DFT results

Calculations on monoclinic tin ditelluride in P2$_{1}$/c with LDA (remark: without LO-TO splitting) yield a highest-frequency Γ mode without LO–TO splitting of 186 1/cm.